First-principles data

With PBEsol, we obtain for neutral N in an interstitial position in orthorhombic AuCu14Zn [Amm2] (supercell size: 48 atoms, reference: pure elements) an energy of formation of 1.52 eV.